Simulation summary

InAlCTe (R3m) / PBE / DOS within ~0.2 eV of E$_{F}$: 0.271 states/eV per atom / mean Fermi velocity ⟨v$_{F}$⟩: 7.274 10⁵ m/s